| crystal | case | method | quadrupole coupling eQVzz/h of ²⁷Al [MHz] | net spin on the atom (in its Voronoi cell) [electrons] |
|---|---|---|---|---|
| wurtzite aluminum nitride | point defect Ag$_{Al}$, charge 0, spin 1, about C1 symmetry, nucleus: Al with 4 N at 1.88 to 1.90 Å, 4.59 Å from the atom with the most spin | PBEsol on HSE06 geometries | 3.12 | 0.003 |
| α-alumina | Ca$_{Al}$–Hf$_{Al}$, charge +1, spin 1/2, about C1 symmetry, nucleus: Al with 6 O at 1.84 to 1.97 Å, 1.87 Å from the atom with the most spin | PBEsol on HSE06 geometries | 1.41 | -0.003 |